Compound, Symmetry, Method, Remark, Atomic volume [Å³ per atom]
Al₃GaNi₄La₂, P4̄m2, AM05, -, 17.1
Ta3Pd, Cmmm, EAM (force field), doubtful: it relaxed to a cell whose proportions differ from the given one's by over 8%, 17.6
MgCdSe₂, Cmc2₁, DFT-r2SCAN, -, 25.7
NiPtGeSi, P4mm, DFT-PBEsol, -, 13.7